Q: What does GGA-PBEsol give for the point defect Zn$_{\mathrm{Co}}$ (site 3 of 7) in FeCo$_{7}$Ni$_{2}$ (space group P3m1) (x_Zn = 3.57%)?
A: The lattice constant a is 2.461 Å, the cell length c is 20.02 Å, the mean dopant-site bond length (CN = 12) is 2.475 Å and the lattice volume change on a per-atom basis is 0.690 %.

Q: What does r²SCAN give for the point defect Cl$_{\mathrm{Se}}$ in Y$_{8}$SiSe$_{3}$S$_{4}$ (space group R$\bar{3}$m) (site fraction 1/6)?
A: The lattice constant a is 8.007 Å, the cell length c is 19.60 Å, the mean dopant-site bond length (CN = 6) is 2.993 Å and the lattice volume change on a per-atom basis is -0.278 %.

Task: estimate the rVV10 result for the point defect Cl$_{\mathrm{Se}}$ (site 1 of 3) in SeS (space group P1) (site fraction 1/12).
Answer: lattice constant a 4.307 Å, b-axis length 4.160 Å, cell length c 9.718 Å, mean dopant-site bond length (CN = 2) 2.720 Å and lattice volume change on a per-atom basis 1.016 %

Q: What does r2SCAN+D3(BJ) give for the point defect In$_{\mathrm{Cd}}$ (site 1 of 2) in MgCd$_{2}$Sn$_{3}$O$_{6}$ (space group P1) (site fraction 1/4)?
A: The lattice constant a is 5.477 Å, the b-axis length is 5.584 Å, the cell length c is 7.718 Å, the mean dopant-site bond length (CN = 4) is 2.191 Å and the lattice volume change on a per-atom basis is 1.679 %.